Computed values

Compound; Symmetry; System; Functional; Theoretical band gap [eV]
monoclinic Al₂Si₂O₇; C2/m, no. 12; in the Sc₂Si₂O₇ lattice; DD-r2SCANH; 7.43